r2SCAN meta-GGA run on trigonal HfMgN4V2 (space group P-3m1) finished: bulk modulus = 252 GPa
r2SCAN meta-GGA run on rhombohedral GeS2Sn (space group R3m) finished: bulk modulus = 17 GPa
r2SCAN meta-GGA run on triclinic Cs2Mo3O12Ti (space group P1) finished: bulk modulus = 13 GPa
r2SCAN meta-GGA run on Rb4RuF6 (space group R-3c) finished: bulk modulus = 33 GPa
r2SCAN meta-GGA run on hexagonal CuGePd (space group P-62m) finished: bulk modulus = 152 GPa
r2SCAN meta-GGA run on Ca3Al2Ge3O12 (space group Ia-3d) finished: bulk modulus = 155 GPa
r2SCAN+rVV10 run on SnS (space group P213) finished: bulk modulus = 27 GPa [lab value: SnS (alpha): bulk modulus 36.6 GPa]
r2SCAN meta-GGA run on orthorhombic B4WY (space group Cmmm) finished: bulk modulus = 228 GPa